Q: What does PET-OMat-S (machine-learned potential) give for In3AsSb2 in Cmc21?
A: The average volume per atom is 28.2 A^3/atom.

Task: estimate the rSCAN result for hexagonal NbTa2N3 in P-6 (remark: doubtful).
Answer: density of states within about 0.4 eV of the Fermi energy 0.136 states/eV per atom

Task: estimate the LAK result for rhombohedral Al7P2As2Sb3 in R3m (remark: doubtful: it includes the strain energy of another functional's geometry).
Answer: formation enthalpy -0.40 eV atom⁻¹

Q: What does PBE+D3(BJ) give for a 2D sheet of rhombohedral BiSbSe2Te in R-3m (3 layers)?
A: The average nearest-neighbor distance is 2.904 Å, the out-of-plane distance between the outermost atoms is 26.48 Å and the average layer-to-layer distance is 9.632 Å.